[r²SCAN+rVV10] a single Rh adatom at a B step (with a triangular microfacet), with Al in every second site of its edge, of Rh(111) (remark: this method missed its lab check on metal adatoms; the adatom is metastable, as it's lower once it enters or rearranges the surface; the slab's magnetism may be an artefact; the added element's arrangement is assumed): adsorption energy of the adatom attached to the step from the lower terrace, free-atom reference (negative = bound) = -5.103 eV
[r²SCAN + T-matrix and Boltzmann transport] BN [F-43m], Ta on B's site, charge +2, no free-carrier scattering, 1e20 defects/cm³ (remark: this method missed its lab check on dopants that give free carriers; the defect's scattering is probably a little low): mode-averaged phonon-defect scattering rate at 3 THz with only the interatomic force constants (IFCs) perturbed = 1.1 ns⁻¹, mode-averaged phonon-defect scattering rate at 4 THz with only the interatomic force constants (IFCs) perturbed = 4.0 ns⁻¹, mode-averaged phonon-defect scattering rate at 6 THz with only the interatomic force constants (IFCs) perturbed = 31 ns⁻¹, mode-averaged phonon-defect scattering rate at 8 THz with only the interatomic force constants (IFCs) perturbed = 200 ns⁻¹, mode-averaged phonon-defect scattering rate at 12 THz with only the interatomic force constants (IFCs) perturbed = 240 ns⁻¹, mode-averaged phonon-defect scattering rate at 16 THz with only the interatomic force constants (IFCs) perturbed = 150 ns⁻¹
[DFT-PBEsol] zb-AlN:Er with Er on 25% of cation sites, fully relaxed, single Al₃₆Er₁₂N₄₈ SQS (remark: not checked against measurements): a lattice parameter = 4.573 angstrom
[transition-state theory on r²SCAN+rVV10] wurtzite CoO(0001) with 5.7 bridging OH per nm² (a model of native cobalt oxide), MoCl5 adsorbed on a full inhibitor layer of acetylacetone (enol) (bound by Hacac + OH* → C5H7O2* + H2O; 2.8 per nm²), 10 Pa gas pressure, 1.40 nm² cell (remark: not checked against measurements; a surface atom is drawn up, over an unknown barrier; with estimated vibrations): log10 of the equilibrium fractional coverage by the intact molecule at 400 °C, ignoring reactions = 0.0